Simulation summary

We ran r2SCAN + one-dimensional multiphonon theory with HSE06 coupling on Ta(Hf) in HfO₂ (hafnium oxide) in Pca2₁ (net spin 1 μB at charge -2 and 0 μB at charge -3, in a metastable form at charge -3) (remark: one charge is never the lowest (negative U); such values missed their lab check badly, and real capture can be far faster) and found that its direct non-radiative multiphonon capture cross-section for electrons at 300 K, defect initially in charge state -2 is 3e-20 cm². When an O atom (bonded to 2 In and 1 Ga at 1.81 to 2.31 Å) in reduced-density amorphous InGaZnO₄ (ρ = 5.24 g cm⁻³) (defect-free, quenched sample 3) is calculated with r2SCAN (remark: such values missed their lab check; a learned potential made the glass), the ¹⁷O quadrupole coupling constant (C_Q) is 5.49 MHz and the η_Q is 0.36. We ran r2SCAN+rVV10 on the reaction Si-O + HCl → Si-Cl + H-O of one molecule with one Si-O bond in vitreous SiO₂ (at one 1.62 Å bond picked as typical, with the attacked Si bonded to 4 O, and the leaving O to 2 Si at an angle of 140° to the bond, at the transition state) (remark: a learned potential made the glass; the attacked bond doesn't fully break) and found that its partial-Hessian imaginary frequency (remaining host atoms fixed) is 150 cm^-1, its distance between the attacked Si and the leaving O is 1.92 angstrom, its distance between the attacked Si and the Cl of the molecule is 2.30 angstrom, its distance d(Cl–H) between the molecule's Cl and the H being transferred is 2.35 angstrom and its O(leaving)–H(transferred) distance is 0.98 angstrom. We ran scalar-relativistic r2SCAN on an isolated neutral He–Na atom pair (lowest electronic state found) and found that its ε_HOMO(R = 0.05 Å) is -3.72 eV, its ε_HOMO(R = 0.07 Å) is -3.92 eV, its ε_HOMO(R = 0.1 Å) is -4.11 eV, its ε_HOMO(R = 0.125 Å) is -4.14 eV, its ε_HOMO(R = 0.15 Å) is -4.08 eV and its ε_HOMO(R = 0.2 Å) is -3.89 eV. We ran rev-vdW-DF2//r2SCAN+rVV10 on the reaction N-H* + Ru(EtCp)2 → N-Ru(EtCp)* + EtCpH (Ru(EtCp)2 = bis(ethylcyclopentadienyl)ruthenium) at a full inhibitor layer of 2,2,6,6-tetramethyl-3,5-heptanedione (enol) (bound by Hthd + NH2* → C11H19O2* + NH3; 1.7 per nm²), less one molecule per cell, on amorphous Si3N4 with 4.3 NH2 and 4.3 NH per nm² (1.16 nm² cell) (remark: not checked against measurements; crowded by its periodic images; its edge-sharing tetrahedra may be unusually reactive; one patch of a glass that a learned potential made; the reference layer relaxed to a lower form; the slab has a lower form) and found that its activation energy E_a referenced to the adsorbed state is 2.49 eV. We ran RPBE ΔSCF on r2SCAN+rVV10 geometries on a C atom (in C9H17HfN2; bonded to H, 2 C and Hf; one of 5 alike) of the adsorbed product of the step HfCp(NMe2)3 → Hf(C5H5)(NMe2)2* + NMe2* on clean TiN(100) surface (coverage 0.86 per nm²) (remark: not checked against measurements; the program warned about the relaxation's electronic state; the product may have lower forms) and found that its core-level C 1s binding-energy shift (relative to C bonded to H, 2 C and Hf in gaseous HfCp(NMe2)3, after adding the adsorbate-free surface's work function) is -1.86 eV. When the removal of one surface atom as TiCl4(g) on initially bare anatase TiO2(101), after replacing 7.8 O per nm² by 2 Cl each (1.16 nm² cell) is calculated with HSE06//r2SCAN+rVV10 (remark: not checked against measurements; a rebuilt layer, which a real surface needn't reach; an upper bound), the ΔE_removal at the most favorable site found, with any ligands drawn from the surface is 1.24 eV. When interstitial Cl in 2H-WS2 in P63/mmc is calculated with HSE06 (remark: a lower state may be missing; this method missed its lab check), the (-1/+1) defect level above the top of the valence band is 0.36 eV and the (-1/+1) defect level below the bottom of the conduction band is 1.23 eV. When the gas-phase reaction SeBr₄⁻ → SeBr₃ + Br⁻ is calculated with ωB97M-V//ωB97X-D3(BJ) (remark: not checked against measurements), the ΔE of dissociation at 0 K is 1.60 eV. When interstitial H near the interface of pseudomorphic Al0.25Ga0.75As on GaAs(001) (5.6 Å into the Al0.25Ga0.75As from interface 1, bonded to 1 As + 1 Ga at charge +1, bonded to 1 Al at charge -1) is calculated with HISS (remark: one site in one model; the same calculation in HSE06 missed its lab check), the ε(+1/-1) − E_VBM, GaAs is 0.89 eV. We ran r2SCAN on oxygen vacancy with incorporated nitrogen near the interface between amorphous HfO₂ and the amorphous InGaZn₄O₇ beneath it (1.8 Å into the amorphous InGaZn4O7 from interface 1) (remark: one site in one model; shallow levels aren't counted; includes a wider rearrangement of the stack) and found that its stable defect charge at E_F − E_V = 0, with E_V that of a-InGaZn₄O₇ is 4 e and its thermodynamically stable charge state for E_F at the a-InGaZn₄O₇ CBM is -1 e. When L12 AgPt₃ in Pm-3m is calculated with RPBE + Boltzmann transport with electron-phonon scattering (remark: the same calculation in r2SCAN missed its lab check on Hall coefficients for a constant mean free path), the ordinary R_H at 295 K (low-field limit, negative if electron-like) is -1.77 ×10⁻¹⁰ m³/C and the phonon-limited Hall mobility μ_H at 295 K is 18 cm2/V·s. When a W atom (in Cl5W; bonded to 5 Cl, and to O of the surface) of reacted WCl6 (split into Cl5W (on Ir and O) and Cl (on Ir)) on 0.25 ML O(fcc)/Ir(111)-(2×2) (coverage 0.98 per nm²) is calculated with PBEsol ΔSCF on r2SCAN+rVV10 geometries (remark: not checked against measurements; other products may be lower; less sure for a transition metal in a compound), the W 4f7/2 chemical shift from tungsten bonded to 6 Cl in the free WCl₆ molecule, vacuum-referenced by adding the adsorbate-free surface's work function is -3.80 eV. When the bond-breaking step that turns adsorbed AlClI into adsorbed AlI plus chlorine adatom on Al/Sc-terminated Al₃Sc(111) is calculated with rev-vdW-DF2, the transition-state Al–Cl bond length for the bond being broken is 3.12 angstrom, the abs(ν_imag) at the TS, rigid slab is 66 cm^-1, the total net Bader charge of the adsorbed species in the TS geometry is -0.77 e and the ZPE(TS) − ZPE(reactant state) is -0.01 eV. We ran RPBE on Ti on the Ni site at the (110) twin boundary in MnP-type NiSi (one solute atom per 0.68 nm²) (remark: not checked against measurements; the fracture surfaces are metastable) and found that its change in Griffith work of interfacial separation per solute atom (Rice-Wang, negative if embrittling), solute kept at the site where cleavage finds it is 0.07 eV. We ran ωB97M-V without VV10//ωB97X-D3(BJ) on gaseous Mg(OH)(OtBu) (name: (tert-butoxo)(hydroxo)magnesium) (remark: not checked against measurements) and found that its orientationally averaged static electronic polarizability is 11.9 Å³.